At the r2SCAN level, NbVB$_4$ (P6/mmm, no. 191) shows a shear modulus of 234 GPa and a Young's modulus of 555 GPa. According to r2SCAN, the (041) surface of LiSrIn4 (Cmcm) has a surface energy σ of 0.60 J/m^2. At the r2SCAN+U level, Sr$_3$FeTiO$_7$ (I4mm, no. 107) shows a compression modulus of 146 GPa. At the r2SCAN level, Sr2Ag2ZrS5 (C2/m) shows a m*$_e$ along the lightest axis of 0.26 m0, an effective electron mass m$_n$* in the direction of largest mass of 4.13 m0, an energy separation to the next conduction band at the CBM of 1.57 eV, a minimum energy separation to the next conduction band for states near the CBM of 1.39 eV, an energy separation between the CBM and the opposite-spin conduction band edge of 0.00 eV and a lowest hole effective mass in any crystal direction of 0.37 m0. According to r2SCAN, HfSiO4 (I41/amd) has an electronic contribution to the dielectric constant of 3.71, a lowest optical phonon frequency of 144 cm⁻¹ and a top of the phonon spectrum at Γ with the LO–TO correction applied of 1110 cm⁻¹. When HfSiO4 (phase not stated) is measured, the electronic permittivity is 3.8. According to r2SCAN, Sc3InSe6 (R3) has a largest principal value of the r2SCAN BTE lattice thermal conductivity tensor at 300 K of 2.21 W m-1 K-1. At the r2SCAN level, a (102) slab of ScTaB$_4$ (Immm, no. 71) shows an E$_{vac}$ − E$_F$ of 4.14 eV. At the Meep, on r2SCAN+rVV10 level, Sc$_2$BiTe (R-3m, no. 166) shows a polarization extinction ratio (PER) of the wire grid at 365 nm of 25.2 dB and a transmission of the wire grid at 365 nm of 66 %. At the r2SCAN+rVV10 level, a (001) slab of RbAg$_2$AsS$_4$ (I-42m, no. 121) shows a surface energy σ of 0.34 J/m^2. At the HSE06 level, ScIn$_3$S$_6$ (R3, no. 146) shows a lattice thermal conductivity along the a axis at 300 K from the Boltzmann transport equation with HSE06 of 2.42 W m-1 K-1, a lattice thermal conductivity κ$_b$ at 300 K from HSE06 BTE calculations of 2.42 W m-1 K-1, a c-axis lattice thermal conductivity at 300 K from the Boltzmann transport equation with HSE06 of 2.87 W m-1 K-1, a thermal-conductivity-weighted median phonon mean free path at 300 K from HSE06 BTE calculations of 52.0 nm, an average lattice thermal conductivity without isotope scattering at 300 K from the Boltzmann transport equation using HSE06 of 2.57 W m-1 K-1 and a relative contribution of four-phonon processes to the scattering of heat-carrying modes at 300 K, from the Boltzmann transport equation with HSE06 of 7.3 %. At the strained cells' stresses (r2SCAN) level, LaAgOS (P4/nmm, no. 129) (temperature: 900, bands: hse06, carriers: holes, doping: 19) shows a longitudinal modulus M passed to AMSET of 130 GPa. According to r2SCAN+rVV10, CsTmHgS$_3$ (Cmcm, no. 63) has a lattice thermal conductivity along the a axis at 300 K from the Boltzmann transport equation with r2SCAN of 2.02 W m-1 K-1, a lattice thermal cond. κ$_{latt}$ ∥ b (T = 300 K, r2SCAN, Boltzmann eq.) of 0.59 W m-1 K-1, a c-axis phonon thermal conductivity κ$_{ph}$ at T = 300 K (Boltzmann transport equation, r²SCAN meta-GGA) of 1.31 W m-1 K-1, a mean free path above which phonons carry half of the heat at 300 K (Boltzmann transport, r²SCAN) of 9.1 nm, a direction-averaged phonon thermal conductivity of the isotopically pure crystal at 300 K from the Boltzmann transport equation with r2SCAN of 1.31 W m-1 K-1 and a τ$_{4ph}$⁻¹/τ$_{tot}$⁻¹ for heat-carrying modes (r2SCAN-BTE, T = 300 K) of 19.2 %.